First-principles data

Within HSE06 on r2SCAN geometries, P-doped GaAs (F-43m, 6.9×10²⁰ cm⁻³, 3.12% of As sites substituted) (periodic array of neutral dopants, at the undoped r2SCAN lattice, no spin-orbit coupling) (remark: not checked against measurements) is found to have an energy of the conduction valley at L relative to the band edge (undoped host) of 0.411 eV and a change on doping in the energy of the conduction valley at L relative to the band edge of -0.002 eV. ZnTe (F-43m) with Al on 1.56% of the Zn sites (2.8×10²⁰ cm⁻³) (periodic array of neutral dopants, at the undoped r2SCAN+rVV10 lattice, no spin-orbit coupling) was studied in DFT (r2SCAN) (remark: not checked against measurements), where its energy of the conduction valley at L relative to the band edge (undoped host) equals 0.355 eV and its change on doping in the energy of the conduction valley at L relative to the band edge equals -0.010 eV. GaAs (F-43m) with P on 6.25% of the As sites (1.4×10²¹ cm⁻³) (periodic array of neutral dopants, at the undoped r2SCAN lattice, no spin-orbit coupling) was studied in HSE06 on r2SCAN geometries (remark: not checked against measurements), where its energy of the conduction valley at L relative to the band edge (undoped host) equals 0.414 eV and its change on doping in the energy of the conduction valley at L relative to the band edge equals -0.006 eV. Al-doped GaAs (F-43m, 6.9×10²⁰ cm⁻³, 3.12% of Ga sites substituted) (periodic array of neutral dopants, at the undoped r2SCAN lattice, no spin-orbit coupling) was studied in TASK on r2SCAN geometries (remark: not checked against measurements), where its energy of the conduction valley at L relative to the band edge (undoped host) equals 0.337 eV and its change on doping in the energy of the conduction valley at L relative to the band edge equals -0.011 eV.